With HSE06 (relaxed in HSE06), we obtain for V_O defect in amorphous InGaZnO4 with a low density of 5.53 g/cm³ (168-atom model no. 8, EF = E_CBM, chemical potential from ½O2) (remark: a learned potential made the glass; not checked against measurements) a defect formation energy at the lowest-energy site, q = +2 of 2.93 eV and a defect formation energy at the lowest-energy site, q = 0 of 2.61 eV.